DFT results

Q: What does r2SCAN give for the (010) face of monoclinic FeIr5 (Cm, monoclinic) (thickness t = 6.8 Å)?
A: The magnetic moment is 0.74 Bohr magnetons per atom.

Q: What does r2SCAN give for the (110) face of tetragonal K2NiO2 (I4/mmm, tetragonal) (thickness t = 11.1 Å)?
A: The magnetic moment is 0.40 Bohr magnetons per atom.